| Compound | Symmetry | Case | Method | Formation energy [eV per atom] | measured |
|---|---|---|---|---|---|
| orthorhombic RaOs2O6 (radium osmium oxide) | Cmcm, No. 63 | - | DFT (r2SCAN) | -1.63 | - |
| hexagonal BaCuSb (barium copper antimonide) | P63/mmc, No. 194 | - | r2SCANh | -0.90 | - |
| monoclinic C3N3Cl3 (trichlorotriazine) | C2/c, No. 15 | - | r2SCAN+D4 | -0.03 | - |
| trigonal BaBr2 (barium dibromide) | P-3m1, No. 164 | - | DFT (PBE) | -2.19 | BaBr2 (C23, Pnma): formation enthalpy = -754.5 kJ/mol (298 K) |
| monoclinic Cr2TiO8 (chromium titanium oxide) | C2/m, No. 12 | spin-unpolarized | DFT (r2SCAN) | -2.13 | - |
| hexagonal Ta5BAs3 | P63/mcm, No. 193 | - | DFT (PBE) | -0.36 | - |
| tetragonal Ba2CoO3I | P4/nmm, No. 129 | - | r2SCAN+U+rVV10 | -2.11 | - |
| Fe3CrO6 | R3 | - | r2SCAN+U | -1.86 | - |